Compound & Symmetry & System & Theory & Remark & EB(Ga 2p) − EB(Ga 2p, perfect crystal) [eV] \\
\hline
ZnGaInO4 & P2/m & V_{O}–Si_{Ga}, Ga and Zn ordered in rows, charge +1, on the O site with 2 Ga at 1.88 to 2.15 Å and 2 Zn at 1.97 Å, atom: Ga with 4 O at 1.93 to 2.49 Å, 1.6 Å from the defect & PBEsol ΔSCF on r²SCAN geometries & such values missed their lab check, which had only other elements & 0.04 \\